Calculated properties

Within r²SCAN+rVV10, one H2O molecule in phosphosilicate glass with one P to eight Si (modelled as Si32P4O74) (at one cell's lowest site, centred 1.96 Å from the nearest atom of the undisturbed glass, closest contact H to O 1.63 Å) (remark: not checked against measurements; the glass is a bond-switching model) is found to have a gas insertion energy E_ins (w.r.t. the free gas, negative for binding) of -0.62 eV and a solution-energy zero-point correction ΔE_ZPE of 0.14 eV.

the reaction AlH2(N(CH3)3)* → AlH2* + N(CH3)3* on Co(0001) was studied in optB88-vdW//rev-vdW-DF2 (remark: the same calculation in rev-vdW-DF2 missed its lab check; only an estimate, as no saddle converged; a reactant or product has no intact minimum; further bonds break past the saddle), where its forward barrier E_a,fwd, referenced to the adsorbed reactant equals 1.48 eV.